A surface F atom (bonded to Zn; 2.4 Å below the adsorbate-free surface's top heavy atom) beside reacted SiCl4 (split into Cl3Si (on O) and Cl (on Zn)) on fluorinated wurtzite ZnO(10$\bar{1}$0) with 11.9 F per nm² (coverage 0.75 per nm²) was studied in HSE06 ΔSCF on r²SCAN+rVV10 geometries (remark: its lab check passed, but had no case like this; the surface is metastable, as it has a lower form; other products may be lower), where its E$_{B}$(F 1s) (adsorbate-free surface E$_{vac}$ = 0, calibrated to one experimental line) equals 690.92 eV.

Within r²SCAN, an ordered alloy with Pd on 1 of 16 Cu sites in Cu in Fm-3m (neutral Cu15Pd cell of symmetry Im-3m, in tension along [110], other stresses relaxed) is found to have a transverse strain perpendicular to the loading direction and to [001] at 1% tensile strain of 0.1 %, a transverse strain perpendicular to the loading direction and to [001] at 2.5% tensile strain of 0.3 %, a transverse strain perpendicular to the loading direction and to [001] at 5% tensile strain of 0.8 %, a transverse strain perpendicular to the loading direction and to [001] at 6.2% tensile strain of 1.1 %, a transverse strain perpendicular to the loading direction and to [001] at 7.5% tensile strain of 1.4 % and a transverse strain perpendicular to the loading direction and to [001] at 8.8% tensile strain of 1.8 %.

Tl-doped Si$_{3}$Ge (P-4m2, 1.5×10²¹ cm⁻³, 12.5% of Ge sites substituted) (ordered alloy, periodic array of neutral dopants, at the undoped r2SCAN lattice, no spin-orbit coupling) was studied in HSE06 on r²SCAN geometries (remark: this method missed its lab check; the band is ill-defined at some k-points; the mass is rough, as the band is strongly mixed), where its free-hole optical mass m$_{opt}$ equals 0.380 mₑ and its unscreened free-carrier plasma energy equals 2.34 eV.

Within G0W0@ωB97X-D3(BJ)//ωB97X-D3(BJ), gaseous ZnMePh (name: methyl(phenyl)zinc) (remark: not checked against measurements) is found to have a binding energy of occupied level 14, counted from the highest, with levels of like energy grouped of 17.1 eV, a binding energy of occupied level 15, counted from the highest, with levels of like energy grouped of 19.2 eV, a binding energy of occupied level 16, counted from the highest, with levels of like energy grouped of 21.7 eV, a binding energy of occupied level 17, counted from the highest, with levels of like energy grouped of 23.2 eV and a binding energy of occupied level 18, counted from the highest, with levels of like energy grouped of 26.0 eV.

Bismuth substituting for silicon in Si$_{2}$N$_{2}$O (disilicon dinitride oxide) in Cmc2$_{1}$ (charge -2, spin 1/2, about C1 symmetry, nucleus: N with 2 Si at 1.64 Å, 2.65 Å from the atom with the most spin) was studied in PBEsol on HSE06 geometries (remark: this charge is never the stable one), where its ¹⁴N isotropic hyperfine coupling constant equals 31.4 MHz, its nitrogen-14 anisotropic hyperfine parameter (A∥ − a)/2 equals 5.34 MHz and its Voronoi spin population of the atom equals 0.120 electrons.

Within PBEsol on HSE06 geometries, a complex of germanium substituting for zirconium and germanium substituting for zirconium in monoclinic zirconium dioxide (charge -1, spin 1/2, about C1 symmetry) (remark: this charge is never the stable one) is found to have a total spin-up minus spin-down population of the Ge atoms of 0.42 electrons, a total spin-up minus spin-down population of the O atoms of 0.51 electrons and a total spin-up minus spin-down population of the Zr atoms of 0.06 electrons.

a near-interfacial C_i defect in the Al$_{2}$O$_{3}$-on-4H-SiC(0001) structure (1.0 Å into the amorphous Al2O3 from interface 1, the Si face, (0001), of 4H-SiC against Al2O3, bonded to 1 O + 1 Si at charge +2, bonded to 1 Al + 1 H + 1 O + 1 Si at charge -2, Fermi level at the VBM of 4H-SiC, against graphite) was studied in HSE06 (remark: one site in one model; includes a wider rearrangement of the stack; not checked against measurements), where its formation energy of the defect with charge q = +2 equals 1.51 eV, its formation energy of the defect with charge q = +1 equals 2.61 eV and its formation energy of the defect with charge q = 0 equals 4.19 eV.

A complex of carbon substituting for oxygen and a hydrogen interstitial in bixbyite indium(III) oxide in Ia$\bar{3}$ (net spin 1 μB at charge +2 and 0 μB at charge +1) was studied in HSE06 (remark: it has rearranged away from the named sites; one charge is never the lowest (negative U); a lower electronic state was found; such energies were too low in their lab check), where its vertical optical ionization energy, electron to the conduction band, initial charge state +1 equals 1.47 eV.